{"formula": "K3FeTa2O9", "sg": "#164", "xc": "r2SCAN+U", "magnetic moment [μB per atom]": 0.47}
{"formula": "CsCeZn2Br8", "sg": "#148", "xc": "r2SCAN+U", "magnetic moment [μB per atom]": 0.08}
{"formula": "NaFeI4", "sg": "#82", "xc": "r2SCAN+U+rVV10", "magnetic moment [μB per atom]": 0.00}
{"formula": "Tl2AcMnO6", "sg": "#1", "xc": "DFT-r2SCAN", "magnetic moment [μB per atom]": 0.00}